First-principles data

Task: estimate the SevenNet-l3i5 (machine-learned potential) result for Ba4Mg2P3Cl3 (C2/m, #12).
Answer: lowest zone-center optical phonon frequency (negative if imaginary) -37.29 cm⁻¹

Task: estimate the DFT-PBEsol result for LiCdPO4 (Pnma, #62) (uniaxially strained by -1.5% along [100]).
Answer: unit-cell edge length a 10.60 Å, unit-cell parameter b 6.324 Å, length of lattice vector c 4.809 Å, ρ 4.416 g/cc, mean nearest-neighbour distance 1.726 Å and smallest first-neighbour distance of oxygen 1.534 Å

Q: What does DFT-PBEsol give for LaPb2TaO6 (C2/m, #12) (+1.2% (001) biaxial strain)?
A: The directional harmonic mean hole mass ⟨1/mh*⟩⁻¹ is 0.800 m_0, the E_strain is 1.703 meV/atom and the ⟨σ∥⟩ (tension positive) is 1.504 GPa.

Task: estimate the EAM (force field) result for FePt2Ni (P4/mmm, #123) (uniaxially strained by +1% along [001]).
Answer: E_strain 0.242 meV/atom and σ (uniaxial, tension positive) 0.630 GPa

Task: estimate the PBEsol+D3 result for H12CuSnN2O6 (P-1, #2) (+3% (100) biaxial strain).
Answer: maximum spin magnetic moment on a single atom 0.572 μ_B

Q: What does PBE+D3(BJ) give for BiSb3Te6 (R3m, #160)?
A: The unit-cell edge length a is 4.302 Å, the length of lattice vector c is 59.87 Å, the ρ is 6.955 g/cc, the mean nearest-neighbour distance is 3.049 Å, the smallest first-neighbour distance of bismuth is 3.060 Å and the longest center-to-vertex distance in the Bi coordination polyhedron is 3.231 Å.

Task: estimate the PBE+U result for K4CuNiF8 (P4/mmm, #123).
Answer: unit-cell edge length a 4.107 Å and length of lattice vector c 13.14 Å

Task: estimate the GFN1-xTB (tight binding) result for WMoS3Se (P3m1) (-1.5% uniaxial strain along [0001]) (remark: doubtful: it relaxed to a cell whose proportions differ from the given one's by over 8%).
Answer: computed lowest direct bandgap 0.833 eV

Q: What does PBEsol+U give for Pb2SnTiO6 (Imm2, #44)?
A: The directional harmonic mean hole mass ⟨1/mh*⟩⁻¹ is 0.634 m_0.

Task: estimate the rev-vdW-DF2 result for Ge2Sb2Te5 (GST) (R3m, #160).
Answer: volume 30.7 Å^3/atom

Q: What does MACE-MPA-0 (machine-learned potential) give for WVO4 (Cmmm, #65) (remark: doubtful: it relaxed to a cell whose proportions differ from the given one's by over 8%)?
A: The volume is 11.5 Å^3/atom.

Task: estimate the DFT-PBE result for In4Sb3P (P-43m, #215).
Answer: lowest zone-center optical phonon frequency (negative if imaginary) 40.24 cm⁻¹

Task: estimate the GFN1-xTB (tight binding) result for GaAl4P5 (R3m, #160) (+3% (0001) biaxial strain).
Answer: E_strain 17.02 meV/atom and ⟨σ∥⟩ (tension positive) 4.012 GPa

Task: estimate the SevenNet-l3i5+D3(BJ) (machine-learned potential) result for ZnAl2SnO6 (P-3m1) (-2% biaxial strain in the (0001) plane).
Answer: lowest zone-center optical phonon frequency (negative if imaginary) 49.77 cm⁻¹

Q: What does DFT-PBEsol give for NbNiCo2 (P4/mmm, #123)?
A: The ρ is 9.613 g/cc, the mean nearest-neighbour distance is 2.528 Å, the unit-cell edge length a is 3.643 Å, the length of lattice vector c is 3.507 Å and the average of the 12 shortest interatomic distances from the Ni site is 2.544 Å.

Q: What does LAK give for AlInN2 (R-3m, #166)?
A: The volume is 10.6 Å^3/atom.

Task: estimate the SCAN result for CdSb (cadmium antimonide) (P4/mmm, #123).
Answer: average DOS within approximately ±0.2 eV of the Fermi level 0.452 states/eV per atom

Q: What does DFT (LDA) give for NiAs-type NiTe (P63/mmc)?
A: The lowest zone-center optical phonon frequency (negative if imaginary) is 103.7 cm⁻¹.

Q: What does DFT-PBEsol give for AlB2-type niobium diboride (uniaxially strained by -2% along [0001])?
A: The lowest zone-center optical phonon frequency (negative if imaginary) is 441.6 cm⁻¹.

Task: estimate the DFT-r2SCAN result for Cs2NaYCl6 (Fm-3m) (at 0.5 GPa).
Answer: effective mass of electrons 1.38 m_0

Task: estimate the TPSS result for In2GaAlSe6 (R3, #146) (remark: doubtful).
Answer: average DOS within approximately ±0.2 eV of the Fermi level 0.010 states/eV per atom

Q: What does DFT-PBEsol give for TiCoIrAl (P4mm, #99)?
A: The average DOS within approximately ±0.2 eV of the Fermi level is 0.669 states/eV per atom, the Fermi velocity averaged over the Fermi surface is 2.483 10⁵ m/s, the spin polarization near EF is 25.02 % and the maximum spin magnetic moment on a single atom is 0.827 μ_B.

Task: estimate the MACE-MPA-0 (machine-learned potential) result for BaPdNiAs2 (I-4m2, #119) (remark: without LO-TO splitting).
Answer: top zone-centre optical mode 187 cm⁻¹

Q: What does SevenNet-l3i5 (machine-learned potential) give for SiGe5N8 (R-3m, #166)?
A: The elastic stiffness constant C44 is 137.0 GPa, the polycrystalline Poisson's ratio ν (Hill average) is 0.230, the empirically predicted hardness HV is 22.89 GPa, the longitudinal sound velocity vl (polycrystalline) is 8.492 km s⁻¹, the polycrystalline shear wave velocity is 5.027 km s⁻¹ and the Debye temperature from elastic constants is 770.7 K.